Crystal, Space group, Theory, Remark, Result
"ZnSnAs₂(100) [I4̄2d]/InAs(100) [F4̄3m] heterointerface, fit 3", -, r2SCAN+rVV10 with dielectric-dependent hybrid r2SCAN band edges, not checked against measurements, hole barrier from ZnSnAs₂ into InAs 0.13 eV; electron barrier from InAs into ZnSnAs₂ 0.46 eV
tetragonal Al₂PtIrNi₂Mn₂, No. 115, r2SCAN+SOC, -, m_orb(Pt) for M ∥ a 0.036 μB; m_orb(Al) for M ∥ a -0.004 μB